First-principles data

Compound, Case, Functional, Remark, Result
"H-covered Si(110) surface, apart from the reacting sites", "reaction GeH3Cl(g) → GeH3* + Cl* (dissociative adsorption) at two bonded surface atoms (bare Si and bare Si), 1.25 nm² cell", transition-state theory on rev-vdW-DF2//r²SCAN+rVV10, r2SCAN+rVV10 missed its lab check on barriers, "log10 of the rate constant of crossing the barrier in s⁻¹ (from the adsorbed state, 800 °C) 11.9; log10 of the rate constant of crossing the barrier in s⁻¹ (from the adsorbed state, 1000 °C) 11.9"
α-cristobalite SiO2(101) with 4.9 single silanols per nm², "reaction O-HfBr3* + H2S → O-HfBr2(SH)* + HBr (co-reactant's ligand exchange; following O-H* + HfBr4 → O-HfBr3* + HBr; the grafted Hf is bonded to one O and one OH of the surface), 1.63 nm² cell", transition-state theory on HSE06-D3(BJ)//r²SCAN+rVV10, r2SCAN+rVV10 missed its lab check on barriers; the products lie above the transition state, "log10 of the rate constant of crossing the barrier in s⁻¹ (from the adsorbed state, 300 °C) 3.8; log10 of the rate constant of crossing the barrier in s⁻¹ (from the adsorbed state, 400 °C) 5.0"
"otherwise clean Si0.5Ge0.5(001)-2×1, strained to the lattice of Si (−2.0%)", "reaction Cl* + H* → HCl(g) (recombinative desorption) at neighbouring atoms of two dimers in one row (Si-Cl and Si-H), 2.36 nm² cell", transition-state theory on RPBE//r²SCAN+rVV10, r2SCAN+rVV10 missed its lab check on barriers; one random arrangement of the alloy; the products lie above the transition state; the saddle may be that of another motion, log10 of the rate constant of crossing the barrier in s⁻¹ (400 °C) -1.1; log10 of the rate constant of crossing the barrier in s⁻¹ (600 °C) 2.4; log10 of the rate constant of crossing the barrier in s⁻¹ (800 °C) 4.7; log10 of the rate constant of crossing the barrier in s⁻¹ (1000 °C) 6.2